First-principles data

| Compound | System | Theory | Remark | Result |
|---|---|---|---|---|
| detachment of acac from BH in BHOC(CH₃)(CHC(CH₃)(O))* on Ru(101̄1), with both fragments remaining adsorbed | acac: acetylacetonate | RPBE//rev-vdW-DF2 | not checked against measurements | reaction energy relative to isolated adsorbed species, without coadsorbate interactions -0.40 eV |
| clean W(110) | reaction AlMe3 → AlMe2* + Me* (AlMe3 = trimethylaluminium), cell footprint 1.13 nm² | RPBE//r²SCAN+rVV10 | not checked against measurements; other bonds change too | ΔE, separated reactants → adsorbed products, annealed surface -1.49 eV |
| methylated amorphous SiO2 (a model of SiOCH), with 2.8 Si-CH3 and 1.4 OH per nm² | reaction O-H* + MoCp2H2 → O-MoH(C5H5)2* + H2 (MoCp2H2 = bis(cyclopentadienyl)dihydridomolybdenum), 1.45 nm² cell | ωB97M-V//r²SCAN+rVV10 | not checked against measurements; one patch of a glass that a learned potential made; the slab may have a lower form | ΔE_rxn (separated reactants → adsorbed products) -0.64 eV; ΔE_rxn (separated reactants → separated products) -0.53 eV; desorption energy of the gaseous by-product 0.11 eV |
| surface reaction between N(CH₃)₂* and CH₃OH* giving HN(CH₃)₂* and CH₃O* on molybdenum (111) | - | rev-vdW-DF2 | not checked against measurements | reaction energy relative to isolated adsorbed species, without coadsorbate interactions -0.50 eV |
| surface reaction COH_ads → CO_ads + H_ads on single-crystal Ir(111) | - | RPBE//rev-vdW-DF2 | not checked against measurements | reaction energy relative to isolated adsorbed species, without coadsorbate interactions -0.86 eV |
| the reaction MoO(OH)* → MoO2* + H* on Si-terminated hexagonal MoSi2(10-11) | - | rev-vdW-DF2 | this method puts whole depositions too far uphill | reaction energy relative to isolated adsorbed species, without coadsorbate interactions -0.39 eV |
| cleavage of hydrogen from surface-bound HCO, with CO and H both staying adsorbed, on Mo₃Si(110) terminated by silicon | - | RPBE//rev-vdW-DF2 | not checked against measurements | reaction energy relative to isolated adsorbed species, without coadsorbate interactions -0.69 eV |
| surface step SiH₄* + I* → SiH₃* + HI* on the (111) face of copper | - | r²SCAN+rVV10//rev-vdW-DF2 | not checked against measurements | reaction energy relative to isolated adsorbed species, without coadsorbate interactions 1.41 eV |
| β-Si3N4(0001) with 6.0 NH2 and 6.0 NH per nm² | etch step (*N)2(*NH)SiBr + H2O(g) → (*N)2SiBr(OH)···*NH2 (H2O adding across the Si-N back bond (to *NH)), 1.50 nm² cell | HSE06-D3(BJ)//r²SCAN+rVV10 | not checked against measurements; other bonds change too; the product isn't quite the equation's | reaction energy ΔEr (product relative to isolated reactants) -1.09 eV |
| stepped 4H-SiC(0001̄) surface with bilayer steps, H-terminated except at the reaction site | reaction Br* + H* → HBr(g) (recombinative desorption) at an atom of a step's edge and a top atom bonded to it (Si-Br and C-H), cell cross-section 2.62 nm² parallel to the surface | rev-vdW-DF2//r²SCAN+rVV10 | not checked against measurements | reaction energy including product desorption 3.71 eV; surface reaction energy excluding product desorption 3.36 eV; desorption energy of the gaseous product 0.35 eV |
| reaction Ti(CH3)CpCl2* → TiCpCl2* + CH3* on Al-terminated γ-TiAl(110) | - | rev-vdW-DF2 | this method puts whole depositions too far uphill | reaction energy relative to isolated adsorbed species, without coadsorbate interactions -0.56 eV |
| H-covered Si(001)-2×1, with its top three layers of Ge | reaction H* + H* → H2(g) (recombinative desorption) at neighbouring atoms of two dimers in one row (Ge-H and Ge-H), 2.36 nm² cell | rev-vdW-DF2//r²SCAN+rVV10 | not checked against measurements; its electronic state is in doubt | surface reaction energy excluding product desorption 1.37 eV; desorption energy of the gaseous product -0.17 eV |
| surface reaction NiF₂* → NiF* + F* on the Ni-terminated δ-Ni₂Si(100) surface (axes b < a < c) | - | rev-vdW-DF2 | this method puts whole depositions too far uphill; a pose with a barely broken bond is lower | reaction energy relative to isolated adsorbed species, without coadsorbate interactions -0.61 eV |
| reaction Ta(N(CH3)2)(NH)* → Ta(N(CH3)2)* + NH* on N-terminated ε-TaN(10-11) | - | rev-vdW-DF2 | this method puts whole depositions too far uphill | reaction energy relative to isolated adsorbed species, without coadsorbate interactions 0.30 eV |
| reaction cyclo[CH2CH2CH2CH2CHCH]* → cyclo[CH2CH2CH2CHCHCH]* + H* on Si-terminated C49-TiSi2(021) (axes a < c < b) | - | optB88-vdW//rev-vdW-DF2 | not checked against measurements; the surface itself rearranges | reaction energy relative to isolated adsorbed species, without coadsorbate interactions 0.19 eV |
| reaction Al(N(CH3)3)* → Al* + N(CH3)3* on Al-terminated θ-CuAl2(001) | - | r²SCAN+rVV10//rev-vdW-DF2 | this method puts whole depositions too far uphill | reaction energy relative to isolated adsorbed species, without coadsorbate interactions -0.17 eV |